When Au₄Zn₃In (space group Pmma) is calculated with DFT (r2SCAN), the V/N is 16.7 Å3/atom.
We ran r2SCAN+U on Cu2Fe3Sb(PO4)6 (space group P1) and found that its net magnetic moment μ is 0.14 μB/atom.